First-principles data

Zr₂Al intermetallic (space group I4/mcm) (grain-boundary-free, perfectly rough surfaces (p = 0), orientationally averaged) was studied in RPBE + a Boltzmann size-effect model (remark: not checked against measurements; its bulk resistivity comes from a calculation that missed its lab check), where its electrical resistivity at T = 295 K for a square cross-section interconnect line with 5 nm width equals 77.9 μΩ cm, its electrical resistivity at T = 295 K for a square cross-section interconnect line with 10 nm width equals 64.4 μΩ cm, its electrical resistivity at T = 295 K for a square cross-section interconnect line with 20 nm width equals 58.1 μΩ cm and its electrical resistivity at T = 295 K for a square cross-section interconnect line with 50 nm width equals 54.5 μΩ cm. Within r2SCAN meta-GGA, Cu-site Zr at the (111) ISF in copper (Cu) (space group Fm3̄m) (remark: this method missed its lab check) is found to have a change in fault energy per 1% of sites, estimated for a dilute random solid solution of -3.3 mJ/m². Within PBE0-D3(BJ)/SMD//B3LYP-D4, the aqueous oxidation of the Si-Si bond of SiH3-SiH3 (a cluster model of silicon) by H2SO5 (+3 explicit H2O, [preassociated etchant] = 1 M, one-step oxidation) (remark: this method missed its lab check) is found to have a free energy of the pre-reaction complex with respect to the isolated reactants at 25 °C of 27.8 kJ mol⁻¹, a Gibbs energy of the transition state relative to the separated reactants (2 Si-O bonds form, Si-Si breaks, O-O breaks and 2 H transfers, 25 °C) of 114.8 kJ/mol and a ΔG(separated reactants → product complex) at 25 °C of -458.1 kJ mol⁻¹. Within LAK on r2SCAN geometries, an O atom (bonded to 1 In, 1 Ga and 1 Zn; 3.08 Å from the defect) at an O vacancy (charge 0; the missing O was bonded to 2 In and 1 Zn; nearest metals In at 2.1 Å, In at 2.2 Å, Zn at 2.5 Å, Zn at 2.8 Å and Zn at 3.6 Å) in low-density non-crystalline InGaZnO₄ (mass density 4.75 g/cm³) (remark: such values missed their lab check; a learned potential made the glass) is found to have a nuclear quadrupole coupling constant C_Q of ¹⁷O of 5.12 MHz. Within transition-state theory on r2SCAN-D4//PBE0-D3(BJ), the gas-phase reaction In(OEt)3 + NH3 → In(NH2)(OEt)2 + EtOH (remark: not checked against measurements; the saddle lies below the separated products; the reactants first form a complex; the barrier from the reactants' complex may be much higher) is found to have a common logarithm of the pseudo-unimolecular rate constant in s⁻¹ at 200 °C with the co-reactant at 100 Pa of 5.8, a common logarithm of the pseudo-unimolecular rate constant in s⁻¹ at 300 °C with the co-reactant at 100 Pa of 5.9 and a common logarithm of the pseudo-unimolecular rate constant in s⁻¹ at 400 °C with the co-reactant at 100 Pa of 5.4. Cl on C's site in C (space group Fd-3m) was studied in DD-RSH-CAM (remark: a charge may not be stable), where its E(+2/+3) - E_VBM equals 0.11 eV, its E_CBM - E(+2/+3) equals 5.45 eV, its E(-2/-1) - E_VBM equals 5.42 eV and its E_CBM - E(-2/-1) equals 0.14 eV. Within rev-vdW-DF2, NH₃* → NH₂* + H* on Ir(111) at a MeCp precoverage of 1.9 nm⁻² (cell cross-section 1.61 nm^2) (remark: not checked against measurements) is found to have a surface reaction energy ΔE, each adsorbate in its own cell of 0.18 eV. initially bare m-ZrO₂(1̄11) after adsorption of 5.3 HF/nm² (1.33 nm^2 surface supercell) was studied in r2SCAN+rVV10 (remark: a rebuilt layer, which a real surface needn't reach), where its vacuum-referenced valence-band maximum (VBM) of the slab equals -6.89 eV and its E_LUMO − E_vac of the slab equals -2.81 eV. Within r2SCAN meta-GGA, an In atom (neighbours O at 2.17, 2.17, 2.19, 2.21, 2.21 and 2.24 Å; nearest metal Zn at 2.97 Å) in a-InGaZnO (In:Ga:Zn = 1:3:6) (sample 1, generated by quenching, no defect introduced) (remark: not checked against measurements; a learned potential made the glass) is found to have an In 1s BE shift (initial state only) vs. mean In BE of the defect-free film of -0.15 eV. CHNH(ads) → HCN(ads) + H(ads) on Si-terminated tetragonal WSi₂(112) was studied in RPBE//rev-vdW-DF2, where its intrinsic activation energy of the surface step, from the adsorbed reactant equals 1.01 eV. H at an interstitial site complexed with a F substitutional on N in hexagonal gallium nitride (minimum-energy configuration at every charge state) was studied in r2SCAN meta-GGA (remark: the pair may not be bound; not checked against measurements), where its lowest principal value of the elastic dipole tensor for q = +3, EF = E_VBM (positive = expansive) equals 10.9 eV, its median eigenvalue of Pij for q = +3 and EF = Ev (positive = lattice expansion) equals 17.9 eV and its P1 in the +3 charge state for EF = Ev (elastic dipole principal values ordered P1 ≥ P2 ≥ P3, positive for dilatation of the crystal) equals 20.8 eV. Within HSE06 hybrid DFT, Bi on Sn's site in rutile SnO2 (space group P42/mnm) (remark: this charge state isn't settled) is found to have a minimum Bi–O interatomic distance in charge state +1 of 2.07 Å, a displacement of Bi from the lattice site in charge state +1 of 0.00 Å, a minimum Bi–O interatomic distance in charge state -1 of 2.23 Å and a displacement of Bi from the lattice site in charge state -1 of 0.00 Å.